- LuSbI6 in C2, Se substituting for I (site 3 of 3), 1 in 24: r2SCAN+D3(BJ)-ATM net spin magnetization integrated over the cell 1 μ_B, highest spin moment of any atom 0.515 μ_B
- melilite-type Ba2CuGe2O7, (100) surface, slab thickness = 4.2 Å: GGA-PBEsol calculated band gap 0.78 eV
- HfZr3Se8 in R-3m, #166, neutral lithium interstitial defect, 24-atom supercell: rev-vdW-DF2 calculated widest band gap in the vicinity of the Fermi level 0.269 eV, calculated energy of the lowest unoccupied state relative to the highest occupied state 0.000 eV
- CaPdCuGa2 in I-4m2, #119, (100) surface, slab thickness = 6.4 Å: HSE (remark: doubtful) average DOS within approximately ±0.2 eV of the Fermi level 0.364 states/eV per atom